| compound | case | theory | remark | result |
|---|---|---|---|---|
| zinc oxide | titanium-for-zinc substitution (TiZn), defect charge +2, concentration 1e20 cm⁻³, carrier-phonon scattering not included | r²SCAN + T-matrix and Boltzmann transport | this method missed its lab check on dopants that give free carriers | mean phonon-defect scattering rate at 1.5 THz (mass perturbation only) 0.066 ns⁻¹; mean phonon-defect scattering rate at 2 THz (mass perturbation only) 0.22 ns⁻¹; mean phonon-defect scattering rate at 3 THz (mass perturbation only) 2.8 ns⁻¹; mean phonon-defect scattering rate at 4 THz (mass perturbation only) 6.2 ns⁻¹ |
| short-circuited TiN(111)/Zn0.67Mg0.33O(0001)/TiN(111) capacitor with a wurtzite film and Ti-terminated electrodes | 8 cation planes across the film, ordered cation sublattice with zigzag chains of the minority species, film's in-plane lattice imposed on NaCl-type TiN, no domain walls | PBEsol on r²SCAN+rVV10 geometries | not checked against measurements; the electrode is strained by up to 6.1%; an interface reacted; carriers spilled into the film in r2SCAN+rVV10, so barriers and fields reflect a pinned band edge, not the interface | out-of-plane internal field E_int in the film (positive if parallel to the polarization) 6.9 MV/cm |
| SiGe (F-43m) with In on 6.25% of the Si sites (1.5×10²¹ cm⁻³) | ordered alloy, periodic array of neutral dopants, at the undoped r2SCAN lattice | r2SCAN meta-GGA | not checked against measurements | mean linear strain ε_lin if the fixed-cell constraint were released 0.577 %; (Δa/a)/N_dopant 3.94 Å³; calculated ΔE_g from dopant-induced strain only 0.027 eV |
| amorphous InGaZnO4 with 6.9 OH per nm² | C atom (in C4H10Al; bonded to 3 H and C; C-C 1.53 Å) of reacted AlEt3 (split into C4H10Al (on O) and C2H5 (on Ga)), coverage 0.86 per nm² | r²SCAN on r²SCAN+rVV10 geometries | one small patch, and a learned potential made the glass; the surface is metastable, as it has a lower form; other products may be lower | Bader effective charge of carbon in the ground state 0.01 e; C Bader charge (core-hole state, incl. hole charge) -1.09 e; adsorbate's uptake of Bader electrons in response to core ionisation (overstates the charge transfer) 0.12 |